Computed values

* RbLaSeTe in R3m, no. 160: r²SCAN hole mass (harmonic mean over directions) 0.626 m_e
* Pb₆CdTe₇ in I4/mmm, no. 139: GGA-PBEsol hole mass (harmonic mean over directions) 0.180 m_e, shear modulus (Hill average) 25.66 GPa, Young's modulus (Hill average) 64.67 GPa, elastic constant C11 77.63 GPa, elastic constant C12 47.89 GPa